At the hybrid DFT (HSE06) level, an O vacancy with added 2 F near the interface of SiO2 on relaxed Si0.25Ge0.75(001) (at a depth of 0.0 Å in amorphous SiO2 from interface 1) (remark: one site in one model; not checked against measurements) shows a binding energy of 2 F relative to free atoms (positive = bound), in charge state 0 before and after of 9.66 eV, a binding energy relative to 2 atomic F (positive if bound), EF = 0 at the Si0.25Ge0.75 VBM of 9.66 eV, an E_bind (positive = bound) referenced to 2 F atoms in vacuum, EF = (E_VBM + E_CBM)/2 of Si0.25Ge0.75 of 9.66 eV and an energy released on binding 2 free F atoms, EF = E_CBM of Si0.25Ge0.75 of 9.66 eV. According to r2SCAN on HSE06 geometries, Tc on Ti's site in rutile TiO2 (space group P42/mnm) (charge -2, spin 3/2, about Cs symmetry, nucleus: O with 2 Ti at 1.86 to 1.94 Å and 1 Tc at 2.05 Å, 2.05 Å from the atom with the most spin, mean of 2 alike) (remark: this charge is never the stable one; in a test radical the isotropic part was over 25% off the all-electron value) has a ¹⁷O A_iso of -2.25 MHz and an electron–nuclear dipolar coupling constant T for ¹⁷O (A∥ = A_iso + 2T) of -1.66 MHz. According to DD-PBE0 on HSE06 geometries, Os_Ti in tetragonal strontium titanate (charge +1, spin 3/2, about C1 symmetry, nucleus: O with 1 Os at 1.95 Å, 1 Ti at 1.98 Å and 2 Sr at 2.70 Å, 1.95 Å from the atom with the most spin, mean of 2 alike) (remark: some of the distortion may be the host's own) has a ¹⁷O A_iso of -1.17 MHz, an electron–nuclear dipolar coupling constant T for ¹⁷O (A∥ = A_iso + 2T) of 3.30 MHz, a ¹⁷O quadrupole coupling constant of -3.83 MHz and an atomic spin population (Voronoi partitioning) of 0.130 electrons. At the r2SCAN+rVV10 level, the reaction PHC(CH3)3* → PH2* + CH2C(CH3)2(g) (β-hydride elimination; the group's β H atom goes to the P atom that bore the alkyl) at the two atoms of one dimer (Si-PHC(CH3)3 and Si-H) on otherwise hydrogen-terminated Si(001) 2x1 surface (surface supercell of 2.36 nm²) (remark: a structure isn't fully relaxed) shows a TS distance between the H and P atoms that become bonded of 1.94 Å, a R(C-H) in the transition-state geometry, bond broken of 1.20 Å, a TS bond length of the shorter of the two P–C bonds that are cleaved of 2.93 Å, a R(P-C) in the transition-state geometry, longer of the two bonds broken of 3.01 Å and a lower bound on the imaginary frequency of the transition state of 198 cm-1. At the HSE06-D3//r2SCAN+rVV10 level, ZnEt2 adsorbed on amorphous Si3N4 with 4.3 F and 4.3 NH per nm² (not dissociated, surface concentration 0.86E14 cm-2) (remark: not checked against measurements; one small patch, and a learned potential made the glass; the surface is metastable, as it has a lower form) shows an adsorbate binding energy Eb (more negative = stronger binding) of -0.82 eV. At the DFT (r2SCAN) level, Y on Ta's site in amorphous Ta39Al14N47 (mean over sites) (remark: not checked against measurements; a learned potential made the glass; some hops don't start from their lowest state; sites were chosen for an easy hop of the host's atom) shows a binding energy to a neighboring Ta vacancy (positive = attractive) of 0.34 eV, a hopping barrier to a neighbouring vacant Ta site of 0.82 eV and a vacancy-hop activation energy relative to Ta self-diffusion (migration barrier difference minus binding energy) of -1.21 eV. At the DFT (r2SCAN) level, an In atom (bonded to 5 O; 3.29 Å from the defect) at an O vacancy holding two H (charge 0; as two H on metals; the missing O was bonded to 2 In, 1 Ga and 1 Zn; nearest metals Zn at 2.1 Å, In at 2.2 Å, Ga at 2.3 Å, In at 2.4 Å and In at 3.3 Å) in amorphous In-Ga-Zn-O (In:Ga:Zn = 1:2:1) (remark: such values missed their lab check, which had only other elements; a learned potential made the glass) shows a ¹¹⁵In C_Q of 85 MHz and a quadrupolar asymmetry of 0.85. According to HSE06 on r2SCAN geometries, an In atom (bonded to 5 O; to 6 O without the defect; 2.47 Å from the defect) at an O vacancy (charge +2; the missing O was bonded to 4 In; nearest metals In at 2.3 Å, In at 2.3 Å, In at 2.5 Å, In at 2.7 Å and Ga at 3.8 Å) in amorphous indium gallium oxide with an atomic In:Ga ratio of 2:1 (remark: such values missed their lab check, which had only other elements; a learned potential made the glass) has a ¹¹⁵In C_Q of 233 MHz. According to HSE06 on r2SCAN geometries, a Zn atom (bonded to 4 O; 3.77 Å from the defect) at an O vacancy (charge 0; the missing O was bonded to 1 Ga and 3 Zn; nearest metals Zn at 1.5 Å, Ga at 1.6 Å, Zn at 2.0 Å, Zn at 2.7 Å and Zn at 3.5 Å) in amorphous In-Ga-Zn oxide (In:Ga:Zn = 1:3:6) (remark: such values missed their lab check; a learned potential made the glass) has a ⁶⁷Zn quadrupole coupling constant (C_Q) of 25.1 MHz. According to HSE06//r2SCAN+rVV10, the removal of one surface atom as GeBr(g) on Ge(110):H (one H per top Ge atom) after 4.4 nm⁻² of the H is displaced by Br (cell area 1.36 nm²) (remark: not checked against measurements; an upper bound) has an energy of removal at the most favourable site found, using surface ligands where any are needed of 4.04 eV. At the optB88-vdW on rev-vdW-DF2 geometries level, an ordered monolayer of the sulfonic acid C4H10O3S (R-SO3H → RSO3* + ½ H2, R = butyl) on bare Ir(111) (5.24 molecules per nm², 1 per cell) (remark: not checked against measurements; a thicker slab probably binds a little more strongly) shows a monolayer formation energy per molecule from the uncoated substrate and the vapor (negative values favorable) of -1.26 eV. According to rev-vdW-DF2, the CH3C(CH3)C(CH3)CH3 adsorbate on the Al/Ru-terminated RuAl(110) facet (remark: this method missed its lab check) has an adsorption energy ΔE_ads (exothermic negative) of -1.18 eV and a formation energy with CH4(g) and H2(g) as reference states of 3.30 eV. According to optB88-vdW on rev-vdW-DF2 geometries, an ordered monolayer of the thiol C6H6S (R-SH → RS* + ½ H2, R = phenyl) on bare (111)-oriented palladium surface (molecules packed at 4.36 per nm², 2 to a cell) (remark: not checked against measurements; r2SCAN+rVV10's magnetism here may be an artefact; noisy by about 0.05 eV) has a Φ_bare of 5.58 eV. According to ωB97M-V//ωB97X-D3(BJ), the gas-phase abstraction Ni(dmap)2 + CH3 → Ni(CH3N(CH3)CH2C(CH3)O)(dmap) + CH4 (dmap: 1-dimethylamino-2-propoxide) (remark: this method missed its lab check on transition metals' reaction enthalpies) has a H(products) − H(reactants) at 298 K of -101.2 kJ mol⁻¹, a reaction Gibbs free energy (T = 100 °C, p = 1 bar) of -114.4 kJ mol⁻¹, a reaction Gibbs free energy (T = 200 °C, p = 1 bar) of -117.0 kJ mol⁻¹, a reaction Gibbs free energy (T = 300 °C, p = 1 bar) of -119.3 kJ mol⁻¹ and a reaction Gibbs free energy (T = 400 °C, p = 1 bar) of -121.4 kJ mol⁻¹. According to PBEsol ΔSCF on r2SCAN+rVV10 geometries, a surface Cu atom (bonded to 9 Cu, and to N of the adsorbate; 0.3 Å above the adsorbate-free surface's top heavy atom) beside intact adsorbed trimethyl(pyrrolidino)silane on bare (111)-oriented copper surface (adsorption density 0.67 nm⁻²) (remark: its lab check passed, but had no case like this) has a Cu 2p3/2 core-level binding energy relative to EF (calibrated against one experimental peak) of 932.34 eV and a XPS chemical shift of Cu 2p3/2 from the substrate component of -0.47 eV. At the hybrid DFT (HSE06) level, the S_As–Ga_As complex in zincblende gallium arsenide (space group F-43m) (charge 0, spin 1/2, about C1 symmetry, nucleus: Ga with 3 As at 2.44 to 2.48 Å and 1 Ga at 2.52 Å, 2.52 Å from the atom with the most spin) (remark: sensitive to the k-mesh) shows an atomic spin population (Voronoi partitioning) of 0.208 electrons, an atomic s spin population ρs (PAW sphere) of 0.033 electrons, a site-projected net spin of p character (PAW sphere) of 0.153 electrons and a d contribution to the site's PAW-sphere spin magnetisation of 0.011 electrons.